Calculated properties

Pd2AlO6 (space group P2/m) was studied in r²SCAN, where its formation energy per atom equals -1.1 eV/atom.
A (0001) slab of Ta2Ti5Si2N10 (space group P-3m1, no. 164) was studied in r²SCAN, where its work function Φ equals 5.1 eV.
Within r²SCAN, a (010) slab of BiNi2La6 (space group Immm, no. 71) (spin-restricted) is found to have a specific surface energy of 0.8 J/m^2.
Within r²SCAN+rVV10, CuMnP2S6 (space group C2) is found to have a largest atom-resolved magnetic moment of 4.17 Bohr magnetons, a spontaneous magnetization of 0.00 T and an energy of the lowest non-ferromagnetic order relative to the ferromagnetic state of -12 meV per magnetic atom.
Within r²SCAN, the (02-21) surface of ScFeOs2Al2 (space group P-3m1) (remark: perhaps lowered by a distortion) is found to have a specific surface energy of 2.2 J/m^2.
Fe5Mn5Mg7Ge6O32 (space group P-1, no. 2) was studied in r²SCAN+U, where its largest atom-resolved magnetic moment equals 4.12 Bohr magnetons, its spontaneous magnetization equals 0.00 T and its energy of the lowest non-ferromagnetic order relative to the ferromagnetic state equals -112 meV per magnetic atom.
Ca5Ge2HI (space group I4/mcm) (face: (0 0 1)) was studied in a learned potential, on slabs that it relaxed and DFT didn't, where its area-weighted surface energy of the Wulff shape (MLIP-relaxed slabs, no DFT relaxation) equals 0.64 J/m^2, its Wulff area fraction of the main facet family from slabs relaxed with a machine-learning potential but not with DFT equals 33 %, its flatness of the equilibrium crystal shape from slabs relaxed with a machine-learning potential rather than DFT equals 1.6, its elongation of the equilibrium crystal shape from slabs relaxed with a machine-learned potential rather than DFT equals 1, its equilibrium morphology sphericity (slabs optimised by ML potential, not by DFT) equals 0.92 and its Wulff area fraction of {001} from slabs relaxed with a machine-learned potential and not with DFT equals 33 %.
A (0001) slab of Y3C2 (space group P-3m1, no. 164) was studied in r²SCAN+rVV10, where its specific surface energy equals 0.7 J/m^2.
Within r²SCAN, ordered In0.5Al0.5O (space group R-3m, no. 166) (elements: metals) is found to have a minimum site-exchange energy of two unlike atoms of 3.52 eV.
A (010) slab of titanium diantimonide (space group Pnnm, no. 58) was studied in r²SCAN+rVV10, where its specific surface energy equals 0.9 J/m^2.
CoCrB (space group Pnma, no. 62) was studied in r²SCAN, where its shear modulus of elasticity equals 154 GPa and its elastic modulus equals 376 GPa.
Within r²SCAN+U, Ti16Fe12MnCa3O48 (space group Fmm2, no. 42) is found to have a cell volume per atom of 10 A^3/atom.